Calculated properties

ωB97M-V//ωB97X-D3(BJ) predicts that gaseous Ru(CO)(N2) (name: carbonyl(dinitrogen)ruthenium) has a Ru 5s character of the excess-electron orbital in the relaxed anion of 56 %, a Ru 4d character of the excess-electron orbital in the relaxed anion of 41 % and a root-mean-square (RMS) radius of the orbital occupied by the extra electron in the geometry-optimized anion of 2.0 Å. B3LYP-D4/C-PCM with no outer waters predicts that [B(O2)(OH)3]²⁻(aq) (tetrahedral, singlet, ligand bound by 1 O; ligand, in any protonation state: peroxide) has a length of the O–H bond to the most positive H atom of 0.966 Å, a ZPE correction of 133.4 kJ/mol and a coordination number of B of 4.